Calculated properties

Task: estimate the r²SCAN result for Sc2RhGa2 (space group C2/m).
Answer: ħω_p (intraband, unscreened) 3.78 eV, minimum principal-axis bare plasma energy ħω_p,min 1.79 eV, lowest plasmon frequency 14.52 eV, LSPR quality factor −ε′/ε″ (λ = 633 nm) 0.25, solar absorptance at zero transmittance 42 % and luminous transmittance of a 10 nm thick film 31 %